| Compound | Symmetry | Case | Theory | Remark | Result |
|---|---|---|---|---|---|
| amorphous Ga-Zn-O with Ga:Zn = 5:1 | - | O atom (bonded to 3 Ga; 3.15 Å from the defect) at an O vacancy (charge +2; the missing O was bonded to 3 Ga; nearest metals Ga at 2.1 Å, Ga at 2.6 Å, Ga at 2.7 Å, Ga at 2.9 Å and Ga at 3.8 Å) | LAK on r2SCAN geometries | such values missed their lab check; a learned potential made the glass; includes a lasting rearrangement of the glass | NQCC C_Q for ¹⁷O 3.91 MHz |
| 4H-carborundum | P63mc | Si_C-O_i pair, 4H polytype, charge 0, on the C site with 4 Si at 1.89 Å, atom: O with 2 Si at 1.59 to 1.61 Å, part of the defect | HSE06 ΔSCF on r2SCAN geometries | such values missed their lab check | O 1s binding energy minus that of oxygen substituting for carbon in charge state +2 -3.29 eV |
| zinc-blende gallium monoarsenide | F-43m | vanadium on the Ga site, charge -1, spin 3/2, about C3v symmetry, nucleus: V with 4 As at 2.50 to 2.51 Å, part of the defect and with the most spin | DD-PBE0 on HSE06 geometries | transition-metal guests' couplings missed their lab check; the orbital term is left out, and may be large | A_iso(⁵¹V) -43.9 MHz; ⁵¹V anisotropic hyperfine coupling constant b (A∥ = A_iso + 2b) 10.1 MHz |
| aqueous cleavage of the Ge-O bond of Ge(OH)3-OSiH3 (a cluster model of SiGe's oxide) by oxalic acid | - | 3 additional explicit water molecules, 1 M etchant, associative mechanism | PBE0-D3(BJ)/SMD//B3LYP-D4 | this method missed its lab check; in ωB97M-V/SMD it lies below a neighboring minimum, so is no barrier from that side | fourth transition-state free energy with respect to infinitely separated reactants (hydrogen transfer, 25 °C) 8.8 kJ mol⁻¹; Gibbs free energy of TS6 relative to separated reactants (H transfer, 25 °C) 32.4 kJ mol⁻¹ |
| SrO-ended tetragonal SrTiO3(001) after HCl adsorption at 9.9 per nm² on the bare surface | - | periodic surface cell, 1.21 nm² in area | r2SCAN+rVV10 | a rebuilt layer, which a real surface needn't reach; from a provisional projection | H-O ICOHP (avg.), added H attached to 1 O -9.42 eV; mean BO(H–O) by ICOBI, added H bonded to 1 O 0.78 |
| the gas-phase silylation Ti(CH3)Cl3 + SiH2Cl2 → Ti(SiHCl2)Cl3 + CH4 | - | - | transition-state theory with Eckart tunneling on ωB97M-V//ωB97X-D3(BJ) | not checked against measurements | log10(k∞/k_coll) at 100 °C -22.0; log10(k∞/k_coll) at 200 °C -18.7; log10(k∞/k_coll) at 300 °C -16.5; log10(k∞/k_coll) at 400 °C -14.9 |
| N(CH3)2 adsorbed on Co/Si-terminated CoSi2(110) | - | - | rev-vdW-DF2 | this method missed its lab check | ΔE_form with CH4, NH3 and H2 gases as the energy reference 0.66 eV |
| hexagonal ZnO (P63mc) with Ti substituting for 6.25% of the Zn atoms (2.6×10²¹ cm⁻³) | - | neutral dopant superlattice, lattice fixed at the undoped r2SCAN value, Cs site, without SOC | HSE06 on r2SCAN geometries | not checked against measurements; another form is close in energy, and other methods may prefer it; unreliable, as the coarse k-mesh may polarize the carriers falsely | spin splitting at the top of the valence band (E_minority − E_majority) 0.012 eV; CBM exchange splitting ΔEex (minority − majority) 0.100 eV |
| fluorinated bixbyite Y2O3(111), with 3.1 F per nm² | - | reaction YI2* + F* + SiI4(g) → YI3* + SiFI3(g) at a top Y atom (originally bonded to 3 O and 3 F), 1.94 nm² cell | ωB97M-V//r2SCAN+rVV10 | not checked against measurements; a state may be metastable | energy change on ligand uptake -0.27 eV |
| gas-phase dissociation Ni(OH)(iPr-amd) → Ni(iPr-amd) + OH | - | iPr-amd: N,N'-diisopropylacetamidinato | ωB97M-V//ωB97X-D3(BJ) | not checked against measurements | dissociation energy at 0 K 3.87 eV |
| elemental silicon-I | - | S_Si-H_i pair, charge 0, spin 1/2, about C3v symmetry, nucleus: H with 1 Si at 1.52 Å, part of the defect, 5.9 Å from the atom with the most spin | PBEsol on HSE06 geometries | the cell is far too small for this state | ¹H isotropic hyperfine coupling constant 7.03 MHz; ¹H anisotropic hyperfine constant b (A∥ = a + 2b) 0.10 MHz; site spin magnetisation (Voronoi-cell integration) 0.004 electrons |
| cyclo[C(CH3)(SiI)CHCHCHCH]* on Sc/Si-terminated ScSi (010) (cell axes c < a < b) | - | - | rev-vdW-DF2 | this method missed its lab check; some starts fell apart, so it may be short-lived | formation energy w.r.t. CH4(g) + SiH4(g) + HI(g) + H2(g) 5.05 eV |